Computed values

1. gas-phase ligand exchange Ta((CH3)3CN)(N(CH3)2)3 + BCl3 → Ta((CH3)3CN)(N(CH3)2)2Cl + BCl2N(CH3)2: PW6B95-D3(BJ)//ωB97X-D3(BJ) (remark: not checked against measurements) 298 K reaction enthalpy -160.6 kJ mol⁻¹
2. first transition state in the aqueous cleavage of the Si-O bond of Si(CH2OH)(OH)2-OSiH3 (a cluster model of a low-k film or a silane's monolayer) by water, 3 further explicit waters, in pure water, associative path; at this point: Si-O forms and 2 H transfers: ωB97M-V/SMD//B3LYP-D4 Si–O(leaving group) Wiberg bond index 0.52, net atomic charge of the silicon centre from intrinsic atomic orbitals 1.75 e, IAO partial charge of the leaving oxygen atom -1.03 e, Wiberg index for the partially formed Si-O bond 0.51
3. 0.25 ML O(hcp)/Ru(0001)-(2×2), C atom (bonded to 2 H, C and Si) of intact adsorbed Si(nPr)(OMe)3, adsorbed at an areal density of 0.57/nm²: r2SCAN ΔSCF on r2SCAN+rVV10 geometries (remark: not checked against measurements) core-level C 1s binding-energy shift (relative to C bonded to 2 H, C and Si in gaseous Si(nPr)(OMe)3, after adding the adsorbate-free surface's work function) -0.12 eV, initial-state part of the C 1s shift (relative to C bonded to 2 H, C and Si in gaseous Si(nPr)(OMe)3, after adding the adsorbate-free surface's work function) 1.37 eV, final-state (screening) part of the C 1s shift (relative to C bonded to 2 H, C and Si in gaseous Si(nPr)(OMe)3, after adding the adsorbate-free surface's work function) -1.49 eV
4. CoCl adsorbed on Co/Si-terminated CoSi(100) precovered with 6.8 CH3 per nm², 1.17 nm² cell: rev-vdW-DF2 (remark: the layer rearranges into a higher form than its reference, and a lower one may exist) minimum adsorbate–surface Co–Si distance 2.17 Å, nearest-neighbor distance from adsorbate Co to surface Co 2.42 Å, minimum adsorbate–surface Cl–Co distance 2.28 Å, d(Co–Cl) in the adsorbate 2.19 Å
5. In diffusion along the coincidence-site-lattice interface between Ir(111) and O-terminated α-quartz SiO2(0001), periodic interface cell with 13:4 surface cells, 13.9° between the lattices, SiO2 strain -0.4% × -0.4%: r²SCAN (remark: this method missed its lab check; an idealized interface; metastable, as the host can rebuild around the defect; may depend on the cell's width) activation energy for diffusion along [-101] (including any defect formation energy) 1.72 eV, activation energy for diffusion along [1-21] (including any defect formation energy) 1.72 eV, activation energy in the easiest direction minus the bulk value -2.22 eV, activation energy in the easiest direction minus the bulk value, plus the segregation energy -4.21 eV
6. protonolysis channel of the gas-phase NbBr5 + (CH3)2NNH2 reaction leading to Nb(CH3N(CH3)NH)Br4 + HBr: transition-state theory with Eckart tunneling on PBE0-D3(BJ)//ωB97X-D3(BJ) (remark: the same calculation in ωB97M-V missed its lab check on rates; overstated, as the saddle lies below the reactants) log10 rate constant (cm3 molecule-1 s-1, 100 °C, high-P limit) -13.5, log10 rate constant (cm3 molecule-1 s-1, 200 °C, high-P limit) -13.9, log10 rate constant (cm3 molecule-1 s-1, 300 °C, high-P limit) -14.2, log10 rate constant (cm3 molecule-1 s-1, 400 °C, high-P limit) -14.3
7. alpha-quartz silicon(IV) oxide [#154], pair made of a nitrogen atom occupying an oxygen lattice site and a tin atom occupying a silicon lattice site, lowest formation energy configuration for each q: HSE (remark: the supercell may bias an open shell's anisotropy; not checked against measurements) strain derivative of the formation energy in charge state 0 under tensile biaxial strain in the (001) plane -58 meV/%, rate of change of the formation energy with uniaxial-stress tensile strain along [100], q = 0, lowest value over orientations -51 meV/%, maximum ∂E_form/∂ε over orientations, uniaxial tension along [100] with lateral relaxation, charge state 0 2 meV/%
8. amorphous oxide of In and Zn in the atomic ratio 2:1, O atom (bonded to 3 In and 1 Zn; 3.33 Å from the defect) at an O vacancy holding one H (charge +1; as H on metal; the missing O was bonded to 3 In; nearest metals In at 2.1 Å, In at 2.2 Å, In at 2.5 Å, Zn at 3.1 Å and Zn at 3.1 Å): LAK on r2SCAN geometries (remark: such values missed their lab check; a learned potential made the glass) ¹⁷O C_Q 2.93 MHz
9. SiHF3* dissociation to SiF3* + H* on the CoSi2(110) surface exposing both Co and Si: rev-vdW-DF2 (remark: this method missed its lab check; it probably has a faster way to split) activation energy from the adsorbed reactant 0.55 eV, saddle-point energy with respect to the gaseous reactant 0.34 eV
10. 4H-carborundum [#186], pair made of a titanium atom occupying a silicon lattice site and nitrogen at an interstitial site, 4H polytype, charge 0, spin 1/2, on the quasi-cubic site of Si, about Cs symmetry, nucleus: C with 1 N at 1.34 Å, 2 Si at 1.85 Å and 1 Ti at 2.05 Å, 1.34 Å from the atom with the most spin: PBEsol on HSE06 geometries ¹³C isotropic hyperfine parameter a_iso -7.95 MHz, ¹³C anisotropic hyperfine parameter b (A∥ = a + 2b) 15.5 MHz, Voronoi spin population of the atom 0.146 electrons
11. near-surface diffusion of atomic H into the Mo(111) slab, inward hop of the weakest-bound H (15.5 nm⁻², 8/cell) from the most stable site at depth ≤2.15 Å to the most stable site at depth 2.15–4.3 Å, other adatoms remaining on the surface, no tunneling: RPBE + harmonic transition-state theory on rescaled rev-vdW-DF2 geometries and vibrations (remark: not checked against measurements; the saddle leads to a state with another adatom moved) lg(k/s⁻¹) at 200 °C 9.7, lg(k/s⁻¹) at 300 °C 10.4, lg(k/s⁻¹) at 400 °C 10.8
12. tungsten(IV) sulfide (WS2), primary S recoil, 2H, 3-fold W-coordinated, 168 atoms at 0 K, r2SCAN+rVV10 cell, knock-on direction ~3° off [11-20], 47° off a bond direction, 0.2 Å miss distance to the S atom 3.2 Å downstream, E_PKA = 24.8 eV, one trajectory: HSE06 on r2SCAN geometries (remark: not checked against measurements) stored energy E_stored of the displacement damage after structural relaxation 6.54 eV
13. amorphous InGaZnO4 (cooled at 3 K/ps), Ga atom (bonded to 5 O; 3.16 Å from the defect) at an O vacancy with one H 3.4 Å away (charge -1; as H on metal; the missing O was bonded to 2 Ga and 2 Zn; the metals nearest to the vacant site are Zn at 1.3 Å, Zn at 1.6 Å, Ga at 2.3 Å, In at 2.8 Å and Ga at 3.2 Å): LAK on r2SCAN geometries (remark: such values missed their lab check; a learned potential made the glass; it may ionize in a larger cell; metals trap two of the electrons, and in HSE06 such forms are almost never as stable as charge +1) ⁷¹Ga quadrupole coupling C_Q (eQV_zz/h) -10.2 MHz
14. thermal ALD of NiSi on Ni/Si-terminated NiSi(111) from NiCl2, then SiH2I2, doses: 10 Pa for 2 s then 100 Pa for 10 s, with 5 s purges: a mean-field microkinetic model on RPBE//rev-vdW-DF2 (worse than guessing on published processes) (remark: this model missed its lab check; growth may be false or begin too cold, as the functionals may put it too far downhill; growth from the precursor alone may be false; some by-products' volatility is assumed; no growth of NiSi) net Ni deposition per ALD cycle at 100 °C 0.00 atoms/nm², net Si deposition per ALD cycle at 100 °C 0.00 atoms/nm², net Ni deposition per ALD cycle at 300 °C 0.029 atoms/nm², net Si deposition per ALD cycle at 300 °C 0.015 atoms/nm²
15. hexagonal La2O3 [P-3m1], Zr on La's site next to interstitial O, charge +2, at a 6-fold site of O, C1 symmetry: HSE06 at r2SCAN's lattice length of the defect's O-O bond 1.321 Å
16. isolated Y atom on TiN(111) precovered with 1 ML of NH at the next-layer N positions: r2SCAN+rVV10 (remark: this method missed its lab check on metal adatoms; it has partly or wholly broken a bond of the surface; an idealized termination) atomic adsorption energy with respect to the isolated atom (negative means binding) -5.513 eV